Computed values

wurtzite GaN in P63mc, cobalt incorporated on the gallium sublattice (CoGa), charge +1, spin 5/2, about C3v symmetry, nucleus: Co with 4 N at 1.90 to 1.91 Å, part of the defect and with the most spin
functional: DD-PBE0 on HSE06 geometries
remark: not checked against measurements
⁵⁹Co NQCC: 4.30 MHz

sapphire (Al2O3), interstitial cobalt atom (Co_i), charge +1, spin 1, about S6 symmetry, nucleus: Co with 6 O at 2.05 Å and 2 Al at 2.18 Å, part of the defect and with the most spin
functional: HSE06
remark: not checked against measurements
⁵⁹Co NQCC: 13.1 MHz
electric field gradient asymmetry parameter: 0.00